Simulation summary

Task: estimate the r2SCAN+rVV10 result for the reaction O-H* + Hf(NEtMe)4 → O-Hf(NEtMe)3* + HNEtMe (first ligand exchange) on amorphous SiO$_{2}$ with a surface OH concentration of 4.1 per nm² (periodic surface cell, 1.45 nm²) (remark: this method missed its lab check on barriers; a barrierless path may exist; a lower path may exist; one patch of a glass that a learned potential made).
Answer: activation barrier (from the adsorbed state) 0.15 eV, transition-state energy (relative to the separated reactants) -1.33 eV, reverse barrier (from the adsorbed products) 1.11 eV and overall barrier (largest rise from any state to a later one, desorption included) 0.38 eV

Q: What does HSE06-D3(BJ)//r2SCAN+rVV10 give for the etch step (*Si)2(*SiH)SiH + H2O(g) → (*Si)(*SiH)SiH(OH) + *SiH (H2O breaking the Si-Si back bond) on Si(100)-(2×1), with one H on each dimer atom (1.18 nm² cell) (remark: r2SCAN+rVV10 missed its lab check on barriers)?
A: The activation barrier (from the adsorbed state) is 1.59 eV, the transition-state energy (relative to the separated reactants) is 1.36 eV, the reverse barrier is 1.29 eV and the overall barrier (largest rise from any state to a later one) is 1.59 eV.